Calculated properties

hydroxylated α-cristobalite SiO$_2$(101) (single silanols, 4.9 OH/nm²), band of the C-C stretch of CH3 bonded to C (the lower in wavenumber of 2 such; one mode per cell) at the reacting site after the step O-H* + Ru(EtCp)(dmpd) → O-Ru(dmpd)* + EtCpH (dmpd = 2,4-dimethylpentadienyl), 1.6 nm² cell
functional: r²SCAN+rVV10
remark: the product may have lower forms
mean bond distance of the stretching bonds: 1.503 Å
k$_∥$ (Cartesian, interatomic, along the bond): 19.8 eV/Å²
contrib. of named motion to band: 50 %

NH$_2$/NH-terminated amorphous Si$_3$N$_4$ (4.3 NH$_2$/nm², 4.3 NH/nm²), band of the symmetric C-H stretch of CH3 bonded to Si (3 modes per cell) at the reacting site after the step N-H* + SiMe3(NMe2) → N-SiMe3* + HNMe2, 1.2 nm² cell
functional: rev-vdW-DF2
remark: one small patch, and a learned potential made the glass; the product may have lower forms
mean bond distance of the stretching bonds: 1.104 Å